Calculated properties

A Ga atom (bonded to 4 O; 3.91 Å from the defect) at an O vacancy (charge +2; the missing O was bonded to 2 In and 1 Ga; nearest metals Ga at 2.1 Å, In at 2.4 Å, In at 2.8 Å, Ga at 3.5 Å and In at 3.8 Å) in melt-quenched amorphous InGaZnO4 (quench rate 270 K/ps) was studied in LAK on r2SCAN geometries (remark: such values missed their lab check; a learned potential made the glass; includes a lasting rearrangement of the glass), where its nuclear quadrupole coupling constant C_Q of ⁷¹Ga equals 22.3 MHz.